Simulation summary

Within r2SCAN, C15 Ni2Y is found to have a net moment of 0.00 μB per atom.
monoclinic Ti4CNF4 (space group P2/m, No. 10) was studied in r2SCAN+rVV10, where its net moment equals 0.00 μB per atom.
hexagonal Cu2Ba (space group P6/mmm, No. 191) was studied in r2SCAN, where its net moment equals 0.00 μB per atom.
trigonal Al2LaSi2 (space group P-3m1, No. 164) was studied in r2SCAN+rVV10, where its net moment equals 0.00 μB per atom.
Within r2SCAN, tetragonal PdNaH (space group P4/mmm, No. 123) is found to have a net moment of 0.00 μB per atom.
EuHfZr2N4 (space group R3m) was studied in r2SCAN, where its net moment equals 0.00 μB per atom.
tetragonal Ta2CaNa2O7 (space group I4/mmm, No. 139) was studied in r2SCAN, where its net moment equals 0.00 μB per atom.
PdF2-type magnesium fluoride was studied in HSE06, where its net moment equals 0.00 μB per atom.